- fluorinated monoclinic HfO2(-111), with 18.3 F per nm², surface F atom (bonded to Hf; level with the surface's top heavy atom; one of 3 alike): r2SCAN+rVV10 (remark: the surface is metastable, as it has a lower form) F–Hf bond length 1.89 Å